{"formula": "LaAu2Zn2B", "sg": "P4/mmm", "xc": "HSE12s", "computed band gap [eV]": 0.00}
{"formula": "KRbCaZn₂Se₄", "sg": "No. 8", "xc": "HSE06", "computed band gap [eV]": 2.78}
{"formula": "CaOCl", "sg": "No. 12", "xc": "HSE06+D3(BJ)", "computed band gap [eV]": 5.21}
{"formula": "hafnium vanadium germanide (HfVGe₂)", "sg": "No. 44", "xc": "PBEsol+DMFT", "computed band gap [eV]": 0.00}
{"formula": "ordered Zn₀.₅Hg₀.₅Se₀.₅Te₀.₅", "sg": "No. 156", "case": "+3% biaxial strain in the (001) plane", "xc": "B1WC", "computed band gap [eV]": 0.24}
{"formula": "sodium strontium lead bromide (Na₂SrPbBr₆)", "sg": "No. 146", "xc": "r2SCAN", "computed band gap [eV]": 4.33}
{"formula": "Ba-La-Pt-Zn compound BaLaPt₂Zn₂", "sg": "No. 164", "xc": "HSE06", "computed band gap [eV]": 0.00}
{"formula": "ordered Cd₀.₁₂₅Hg₀.₅Zn₀.₃₇₅Te", "sg": "No. 156", "xc": "HSE12s", "computed band gap [eV]": 0.69}
{"formula": "iron boride (FeB₂)", "sg": "No. 62", "case": "at 10 GPa", "xc": "mBJ", "computed band gap [eV]": 0.52}
{"formula": "titanium palladium silicide (TiPdSi)", "sg": "No. 216", "xc": "HSE06", "computed band gap [eV]": 1.13}
{"formula": "AgGaP₂S₆", "sg": "No. 5", "xc": "DD-r²SCANH", "computed band gap [eV]": 2.29}
{"formula": "Hf-W compound HfW₃", "sg": "No. 123", "xc": "HSE06", "computed band gap [eV]": 0.00}
{"formula": "calcium copper nickel germanide (Ca₂CuNiGe₂)", "sg": "No. 115", "xc": "PBEsol", "computed band gap [eV]": 0.00}
{"formula": "Fr₃CsAt₄", "sg": "No. 229", "xc": "HSE06", "computed band gap [eV]": 3.46}
{"formula": "Hf-Co-Al compound HfCoAl₅", "sg": "No. 123", "xc": "HISS", "computed band gap [eV]": 0.00}
{"formula": "copper scandium chloride (CuScCl₄)", "sg": "No. 82", "case": "on the lattice of CuInCl4", "xc": "DSH", "computed band gap [eV]": 6.50}
{"formula": "aluminum nitride (AlN)", "case": "-1% uniaxial strain along [0001]", "expt.": "unstrained AlN (2H, P63mc): band gap 6.2 eV (300 K)", "xc": "DD-r²SCANH", "computed band gap [eV]": 6.54}
{"formula": "Pt-Al compound PtAl₅", "sg": "No. 140", "xc": "r²SCAN+SOC", "computed band gap [eV]": 0.00}
{"formula": "tin silicide (SnSi₂)", "sg": "No. 141", "case": "+0.8% biaxial strain in the (110) plane", "xc": "HSE06", "computed band gap [eV]": 0.60}
{"formula": "TaV2SiC4", "sg": "P3m1", "case": "+2% biaxial strain in the (10-10) plane, other dimensions held", "xc": "HISS", "computed band gap [eV]": 0.00}
{"formula": "ordered Si₀.₅Ge₁.₅C₃", "sg": "No. 8", "xc": "vdW-DF3-opt2", "computed band gap [eV]": 0.53}
{"formula": "lanthanum selenide (La₂Se₃)", "sg": "No. 70", "expt.": "La2Se3 (I-43d): band gap 2.3 eV", "xc": "rVV10", "computed band gap [eV]": 1.80}
{"formula": "Ag2Cu3", "sg": "R-3m", "xc": "AM05+SOC", "computed band gap [eV]": 0.00}
{"formula": "calcium hafnium vanadium oxide (CaHfV₂O₈)", "sg": "No. 119", "xc": "DD-r²SCANH+SOC", "computed band gap [eV]": 4.97}